DFT results

Compound  Case  Theory  Remark  Result
amorphous oxide with a metal composition of In:Ga:Zn = 2:2:1  O atom (bonded to 2 In and 1 Ga at 1.85 to 2.16 Å), defect-free, quenched sample 7  LAK on r2SCAN geometries  such values missed their lab check; a learned potential made the glass  ¹⁷O quadrupolar coupling constant C_Q 3.81 MHz
clean p(2×2)-reconstructed Si₀.₅Ge₀.₅(100) surface with asymmetric dimers  C atom (bonded to H and 2 C) of intact adsorbed hexafluoroacetylacetone (enol), coverage 0.82 per nm²  HSE06 ΔSCF on r2SCAN+rVV10 geometries  its lab check passed, but had no case like this; one random arrangement of the alloy; less sure, as electrons probably drifted into a level that the hole pulls down  C 1s binding energy (referenced to the vacuum level of the adsorbate-free surface, calibrated to one measured line) 289.62 eV
AbA/CaC/AcA/CbC/BcB-stacked 5-layer WS₂  sites lettered from the bottom, anions in capitals  optB86b-vdW  not checked against measurements  vertical distance between the adjacent surface atomic planes of layers 1 and 2, counted from the bottom 3.068 angstrom; vertical distance between the adjacent surface atomic planes of layers 2 and 3, counted from the bottom 3.075 angstrom; vertical distance between the adjacent surface atomic planes of layers 3 and 4, counted from the bottom 3.066 angstrom; vertical distance between the adjacent surface atomic planes of layers 4 and 5, counted from the bottom 3.075 angstrom
interstitial Cl in a non-crystalline In-Ga-Zn mixed oxide (In:Ga:Zn = 5:1:6 by moles of metal)  at a site where it rests at charge -1 as a chloride ion, with Cl bonded to Zn at 2.44 Å, Zn at 2.49 Å, In at 2.63 Å, In at 2.68 Å, Fermi level at the conduction band minimum, against ½Cl2  DFT-r2SCAN  a learned potential made the glass; not checked against measurements; one site in one model  defect formation energy E^f[X^q] for q = -1 0.24 eV
gaseous SiF4(PMe3)  name: tetrafluoro(trimethylphosphine)silicon  ωB97M-V//ωB97X-D3(BJ)  not checked against measurements; the ion is at best metastable  anion vertical detachment energy (anion consists of loosely bound fragments) 2.48 eV
dissociative ionization of gaseous SnCl(NH₂)₃ into Sn(NH₂)₃ + Cl⁺ + 2 e⁻ by electron impact  -  PBE0-D3(BJ)//ωB97X-D3(BJ)  not checked against measurements  reaction threshold energy from thermochemistry at 0 K 16.82 eV
gaseous MoSF  name: fluorosulfidomolybdenum  ωB97M-V//ωB97X-D3(BJ)  a ground state's spin is unsure  S(3p) character of the attached electron's orbital at the anion's equilibrium geometry 47 %; Mo(4d) character of the attached electron's orbital at the anion's equilibrium geometry 44 %; fraction of the relaxed anion's excess-electron orbital outside the occupied free-atom shells 5 %; RMS radius of the excess-electron orbital in the relaxed anion 1.9 angstrom
alpha-As₂Te₃  Sn_As, on the 4i site with 6 Te neighbours at a mean 2.87 Å  r2SCAN+rVV10 with HSE06 band edges  a charge may not be stable; such peaks were too low in GaN; this method missed its lab check on levels  PL band maximum ħω_max for radiative capture of a VBM hole in charge state -1 0.40 eV